r2SCAN+rVV10 predicts that the reaction O-H* + InMe3 → O-InMe2* + CH4 (first ligand exchange) on OH-saturated 4H-SiC(0001) surface, one OH per top Si (0.98 nm² cell) (remark: on the hexagonally stacked one of this polytype's two terraces; charges from the smooth valence density) has a Bader charge of the reacting O atom at the transition state of -1.50 e, a Bader charge of the reacting H atom at the transition state of 0.55 e, a Bader charge of the reacting In atom at the transition state of 1.40 e and a Bader charge of the reacting C atom at the transition state of -0.44 e.